{"formula": "amorphous InGaZnO4 (a-InGaZnO4)", "case": "In atom (bonded to 5 O; to 6 O without the defect; 2.29 Å from the defect) at an O vacancy (charge +2; the missing O was bonded to 2 In and 2 Zn; nearest metals Zn at 2.2 Å, In at 2.3 Å, In at 2.4 Å, Zn at 2.5 Å and Zn at 3.4 Å)", "xc": "r2SCAN meta-GGA", "remark": "such values missed their lab check, which had only other elements; a learned potential made the glass", "¹¹⁵In NQCC (C_Q) [MHz]": -212, "quadrupolar asymmetry parameter ηQ": 0.77}